First-principles data

| compound | symmetry | system | functional | remark | result |
|---|---|---|---|---|---|
| Cl_i near the a-HfO2/a-InGaZn4O7 interface | - | 3.2 Å into the amorphous InGaZn4O7 from interface 2, bonded to 3 Hf + 1 In + 1 Zn at charge +3, bonded to 2 Zn at charge -1 | HISS | one site in one model; not converged with the cell's size; the same calculation in HSE06 missed its lab check | spacing of the (q/q−1) and (q+1/q) charge transition levels, U_eff = ε(q/q−1) − ε(q+1/q), at q = 0 0.01 eV |
| ruthenium monosilicide | Pm-3m, cubic | interstitial vanadium diffusion | r²SCAN | - | magnetic moment of V in the lowest-energy state 1.66 Bohr magnetons; relaxation volume in the lowest-energy state 26.2 Å³; nearest vanadium-silicon separation in the lowest-energy state 2.59 angstrom; nearest vanadium-ruthenium separation in the lowest-energy state 2.61 angstrom |
| bare W(110) | - | gain peak (mostly the antisymmetric C-H stretch of CH3 bonded to C; the higher in wavenumber of 2 such) in the infrared difference spectrum (after less before, reacting groups only, field normal to the surface, 20 cm-1 line width) of the step Ru(dmbd)(CO)3 → Ru(dmbd)(CO)2* + CO* (dmbd = 2,3-dimethylbutadiene), 1.1 nm² cell | r2SCAN+rVV10 | not checked against measurements; the product may have lower forms | infrared intensity per cell of a single line as high as the gain peak 2.8 km/mol |
| cubic yttrium sesquioxide | Ia-3, cubic | nearest-neighbor Ca_Y–Zr_Y pair, most favourable atomic arrangement for each defect charge | HSE06 | the supercell may bias an open shell's anisotropy; not checked against measurements | lowest principal value of the force dipole tensor at defect charge q = -1, Fermi level at the top of the valence band (positive when it dilates the crystal) -4.3 eV; elastic dipole tensor, middle principal component, q = -1, E_F at VBM, positive if the defect expands the lattice -2.7 eV; largest elastic dipole eigenvalue at charge -1, Fermi energy at the valence-band maximum (positive if the lattice expands) 0.2 eV |